First-principles data

Q: What does r²SCAN-D4/SMD//B3LYP-D4 give for the aqueous cleavage of the Si-Si bond of SiF-Si at a corner of a ten-atom cage cut from silicon and capped with H, as on a (111) face (a cluster model of silicon) by water (associative pathway in pure water, 3 extra explicit H2O) (remark: this method missed its lab check)?
A: The Gibbs energy of the reactant complex relative to the separated reactants (25 °C) is 22.4 kJ/mol, the Gibbs energy of the first transition state relative to the separated reactants (Si-O forms, 25 °C) is 75.9 kJ/mol, the Gibbs energy of the intermediate relative to the separated reactants (adduct, 25 °C) is 64.7 kJ/mol, the Gibbs energy of the second transition state relative to the separated reactants (Si-Si breaks and 2 H transfers, 25 °C) is 101.9 kJ/mol and the Gibbs energy of the product complex relative to the separated reactants (25 °C) is -50.8 kJ/mol.

Q: What does scalar-relativistic MP2 give for the isolated neutral Cl–Sn diatomic system (lowest-lying state found, measured from the free-atom dissociation limit) (remark: not checked against measurements)?
A: The interaction energy (0.4 Å apart) is 2861.2 eV, the interaction energy (0.45 Å apart) is 2074.2 eV, the interaction energy (0.6 Å apart) is 915.8 eV, the interaction energy (0.7 Å apart) is 544.2 eV, the interaction energy (0.8 Å apart) is 328.8 eV and the interaction energy (0.9 Å apart) is 207.2 eV.